Calculated properties

C10H7N3O5Zn (#9) was studied in r2SCAN+rVV10, where its bulk over shear modulus equals 2.22, its longitudinal sound speed equals 4.95 km/s, its transverse sound speed equals 2.62 km/s, its mean sound speed equals 2.93 km/s, its Debye temperature equals 413 K and its minimum lattice thermal conductivity equals 1.3 W/(m K).
Ba4Pd (#139) was studied in r2SCAN+rVV10 (remark: metallic, and in good metals electrons carry most of the heat), where its bulk over shear modulus equals 1.49, its longitudinal sound speed equals 2.33 km/s, its transverse sound speed equals 1.39 km/s, its mean sound speed equals 1.53 km/s, its Debye temperature equals 122 K and its minimum lattice thermal conductivity equals 0.20 W/(m K).
Within r2SCAN+rVV10, Au3VSe4 (P-43m) is found to have a bulk over shear modulus of 2.49, a longitudinal sound speed of 2.69 km/s, a transverse sound speed of 1.38 km/s, a mean sound speed of 1.54 km/s, a Debye temperature of 154 K and a minimum lattice thermal conductivity of 0.34 W/(m K).
Within r2SCAN+rVV10, MgIn2Se4 (magnesium indium selenide) (#111) is found to have a bulk over shear modulus of 2.08, a longitudinal sound speed of 3.55 km/s, a transverse sound speed of 1.92 km/s, a mean sound speed of 2.14 km/s, a Debye temperature of 210 K and a minimum lattice thermal conductivity of 0.44 W/(m K).
Ca2Pt3Sn5 (#62) was studied in r²SCAN (remark: metallic, and in good metals electrons carry most of the heat), where its bulk over shear modulus equals 2.23, its longitudinal sound speed equals 3.93 km/s, its transverse sound speed equals 2.08 km/s, its mean sound speed equals 2.32 km/s, its Debye temperature equals 247 K and its minimum lattice thermal conductivity equals 0.57 W/(m K).
PbNb3S6 (#193) was studied in r²SCAN (remark: metallic, and in good metals electrons carry most of the heat), where its bulk over shear modulus equals 1.61, its longitudinal sound speed equals 4.94 km/s, its transverse sound speed equals 2.88 km/s, its mean sound speed equals 3.19 km/s, its Debye temperature equals 339 K and its minimum lattice thermal conductivity equals 0.76 W/(m K).
BaLa2Fe2O7 (I4/mmm) was studied in r2SCAN+U, where its bulk over shear modulus equals 1.99, its longitudinal sound speed equals 6.37 km/s, its transverse sound speed equals 3.49 km/s, its mean sound speed equals 3.89 km/s, its Debye temperature equals 487 K and its minimum lattice thermal conductivity equals 1.3 W/(m K).
Within r²SCAN, TbNiGa2 (#63) (remark: metallic, and in good metals electrons carry most of the heat) is found to have a bulk over shear modulus of 1.89, a longitudinal sound speed of 4.46 km/s, a transverse sound speed of 2.48 km/s, a mean sound speed of 2.77 km/s, a Debye temperature of 319 K and a minimum lattice thermal conductivity of 0.79 W/(m K).
Y4Al4O11 (#6) was studied in r²SCAN, where its bulk over shear modulus equals 1.64, its longitudinal sound speed equals 8.08 km/s, its transverse sound speed equals 4.69 km/s, its mean sound speed equals 5.20 km/s, its Debye temperature equals 704 K and its minimum lattice thermal conductivity equals 2.0 W/(m K).
Within r²SCAN, Sr2Pt4Ge3Si (#115) (remark: metallic, and in good metals electrons carry most of the heat) is found to have a bulk over shear modulus of 3.56, a longitudinal sound speed of 3.86 km/s, a transverse sound speed of 1.75 km/s, a mean sound speed of 1.97 km/s, a Debye temperature of 218 K and a minimum lattice thermal conductivity of 0.57 W/(m K).
Within r²SCAN, Y3Ni8Ir (#166) (remark: metallic, and in good metals electrons carry most of the heat) is found to have a bulk over shear modulus of 2.52, a longitudinal sound speed of 5.15 km/s, a transverse sound speed of 2.62 km/s, a mean sound speed of 2.94 km/s, a Debye temperature of 359 K and a minimum lattice thermal conductivity of 0.97 W/(m K).
Ti3CoAl2C (#227) was studied in r²SCAN (remark: metallic, and in good metals electrons carry most of the heat), where its bulk over shear modulus equals 1.61, its longitudinal sound speed equals 8.15 km/s, its transverse sound speed equals 4.74 km/s, its mean sound speed equals 5.26 km/s, its Debye temperature equals 664 K and its minimum lattice thermal conductivity equals 1.8 W/(m K).
MoPt5Zn4 (P4/mmm) was studied in r²SCAN (remark: metallic, and in good metals electrons carry most of the heat), where its bulk over shear modulus equals 2.51, its longitudinal sound speed equals 4.59 km/s, its transverse sound speed equals 2.34 km/s, its mean sound speed equals 2.62 km/s, its Debye temperature equals 321 K and its minimum lattice thermal conductivity equals 0.87 W/(m K).
beta-Mn2V2O7 (C2/m) was studied in r2SCAN+U, where its bulk over shear modulus equals 2.94, its longitudinal sound speed equals 6.15 km/s, its transverse sound speed equals 2.97 km/s, its mean sound speed equals 3.34 km/s, its Debye temperature equals 426 K and its minimum lattice thermal conductivity equals 1.2 W/(m K).
Within r²SCAN, Ca2Cu(PO4)2 (#2) is found to have a bulk over shear modulus of 2.27, a longitudinal sound speed of 5.77 km/s, a transverse sound speed of 3.04 km/s, a mean sound speed of 3.40 km/s, a Debye temperature of 431 K and a minimum lattice thermal conductivity of 1.2 W/(m K).
Within r²SCAN, Ta6CrRh (#139) (remark: metallic, and in good metals electrons carry most of the heat) is found to have a bulk over shear modulus of 2.65, a longitudinal sound speed of 4.66 km/s, a transverse sound speed of 2.33 km/s, a mean sound speed of 2.62 km/s, a Debye temperature of 305 K and a minimum lattice thermal conductivity of 0.80 W/(m K).
Within r²SCAN, Y2CoNiSi4 (Amm2) (remark: metallic, and in good metals electrons carry most of the heat) is found to have a bulk over shear modulus of 1.89, a longitudinal sound speed of 6.54 km/s, a transverse sound speed of 3.64 km/s, a mean sound speed of 4.06 km/s, a Debye temperature of 478 K and a minimum lattice thermal conductivity of 1.2 W/(m K).
Within r2SCAN+rVV10, C18H12N2O4 (#2) is found to have a bulk over shear modulus of 2.06, a longitudinal sound speed of 3.70 km/s, a transverse sound speed of 2.01 km/s, a mean sound speed of 2.24 km/s, a Debye temperature of 309 K and a minimum lattice thermal conductivity of 0.92 W/(m K).
Within r2SCAN+rVV10, InSiTe3 (#12) is found to have a bulk over shear modulus of 1.77, a longitudinal sound speed of 2.88 km/s, a transverse sound speed of 1.64 km/s, a mean sound speed of 1.82 km/s, a Debye temperature of 171 K and a minimum lattice thermal conductivity of 0.34 W/(m K).
Within r²SCAN, Pd5Cu4In (#123) (remark: metallic, and in good metals electrons carry most of the heat) is found to have a bulk over shear modulus of 3.27, a longitudinal sound speed of 4.67 km/s, a transverse sound speed of 2.18 km/s, a mean sound speed of 2.45 km/s, a Debye temperature of 303 K and a minimum lattice thermal conductivity of 0.86 W/(m K).
Lu2ZnS4 (#62) was studied in r²SCAN, where its bulk over shear modulus equals 2.15, its longitudinal sound speed equals 4.60 km/s, its transverse sound speed equals 2.47 km/s, its mean sound speed equals 2.76 km/s, its Debye temperature equals 290 K and its minimum lattice thermal conductivity equals 0.66 W/(m K).
Within r2SCAN+rVV10, Ag2GaSnTe4 (Fmm2) (remark: metallic, and in good metals electrons carry most of the heat) is found to have a bulk over shear modulus of 3.68, a longitudinal sound speed of 3.06 km/s, a transverse sound speed of 1.37 km/s, a mean sound speed of 1.54 km/s, a Debye temperature of 144 K and a minimum lattice thermal conductivity of 0.32 W/(m K).
Y2InSn3 (Cmmm) was studied in r²SCAN (remark: metallic, and in good metals electrons carry most of the heat), where its bulk over shear modulus equals 2.11, its longitudinal sound speed equals 3.83 km/s, its transverse sound speed equals 2.07 km/s, its mean sound speed equals 2.31 km/s, its Debye temperature equals 232 K and its minimum lattice thermal conductivity equals 0.51 W/(m K).
Experiment gives MnF2 (rutile, P42/mnm) a longitudinal speed of sound of 5.738 km/s (298 K, isotropic Hill average from single-crystal elastic constants, resonance), a transverse speed of sound of 2.802 km/s (298 K, isotropic Hill average from single-crystal elastic constants, ultrasonic pulse) and a Debye temperature of 397.6 K (298 K, from elastic constants, from Hill average sound velocities at room temperature, resonance). MnF2 (Pbcn) was studied in r2SCAN+U, where its bulk over shear modulus equals 3.18, its longitudinal sound speed equals 5.36 km/s, its transverse sound speed equals 2.52 km/s, its mean sound speed equals 2.84 km/s, its Debye temperature equals 360 K and its minimum lattice thermal conductivity equals 1.1 W/(m K).
ZrTa6Sn6 (#191) was studied in r²SCAN (remark: metallic, and in good metals electrons carry most of the heat), where its bulk over shear modulus equals 1.47, its longitudinal sound speed equals 4.59 km/s, its transverse sound speed equals 2.74 km/s, its mean sound speed equals 3.03 km/s, its Debye temperature equals 329 K and its minimum lattice thermal conductivity equals 0.74 W/(m K).
CoCr3P6Te2O24 (#1) was studied in r2SCAN+U, where its bulk over shear modulus equals 1.45, its longitudinal sound speed equals 5.38 km/s, its transverse sound speed equals 3.23 km/s, its mean sound speed equals 3.57 km/s, its Debye temperature equals 457 K and its minimum lattice thermal conductivity equals 1.2 W/(m K).
Sr4PdPt3 (#25) was studied in r²SCAN (remark: metallic, and in good metals electrons carry most of the heat), where its bulk over shear modulus equals 2.11, its longitudinal sound speed equals 3.22 km/s, its transverse sound speed equals 1.74 km/s, its mean sound speed equals 1.94 km/s, its Debye temperature equals 193 K and its minimum lattice thermal conductivity equals 0.42 W/(m K).
Within r²SCAN, Ni5Zn2As (#139) (remark: metallic, and in good metals electrons carry most of the heat) is found to have a bulk over shear modulus of 2.84, a longitudinal sound speed of 5.46 km/s, a transverse sound speed of 2.67 km/s, a mean sound speed of 3.00 km/s, a Debye temperature of 397 K and a minimum lattice thermal conductivity of 1.2 W/(m K).
Within r²SCAN, Ca2ZrTaN4 (P2/m) (remark: metallic, and in good metals electrons carry most of the heat) is found to have a bulk over shear modulus of 1.32, a longitudinal sound speed of 7.61 km/s, a transverse sound speed of 4.67 km/s, a mean sound speed of 5.15 km/s, a Debye temperature of 659 K and a minimum lattice thermal conductivity of 1.7 W/(m K).
Within r²SCAN, CaAg6Al6 (#71) (remark: metallic, and in good metals electrons carry most of the heat) is found to have a bulk over shear modulus of 2.23, a longitudinal sound speed of 4.82 km/s, a transverse sound speed of 2.55 km/s, a mean sound speed of 2.85 km/s, a Debye temperature of 327 K and a minimum lattice thermal conductivity of 0.82 W/(m K).
Within r²SCAN, SrMnCuAs2 (#119) (remark: metallic, and in good metals electrons carry most of the heat) is found to have a bulk over shear modulus of 2.30, a longitudinal sound speed of 4.05 km/s, a transverse sound speed of 2.13 km/s, a mean sound speed of 2.38 km/s, a Debye temperature of 258 K and a minimum lattice thermal conductivity of 0.62 W/(m K).
Pr21Fe8C12Bi7 (#225) was studied in r²SCAN (remark: metallic, and in good metals electrons carry most of the heat), where its bulk over shear modulus equals 1.50, its longitudinal sound speed equals 4.11 km/s, its transverse sound speed equals 2.44 km/s, its mean sound speed equals 2.70 km/s, its Debye temperature equals 283 K and its minimum lattice thermal conductivity equals 0.62 W/(m K).